* V9O22 (P21/m): r2SCAN+U average Bader charge of V 2.31 e, average Bader charge of O -0.94 e
* LuNiAl (P-62m): r2SCAN average Bader charge of Lu 1.49 e, average Bader charge of Ni -2.19 e, average Bader charge of Al 0.70 e
* Ca3ScPd4 (P4/mmm): r2SCAN average Bader charge of Ca 1.33 e, average Bader charge of Sc 1.61 e, average Bader charge of Pd -1.40 e
* Mg3Pd3AgZn2 (P-62m): r2SCAN average Bader charge of Mg 1.57 e, average Bader charge of Pd -1.13 e, average Bader charge of Ag -1.19 e, average Bader charge of Zn -0.07 e